{"formula": "luzonite-type In0.25Ga0.75N", "xc": "PBE+D3", "volume per atom [Å^3/atom]": 12.7}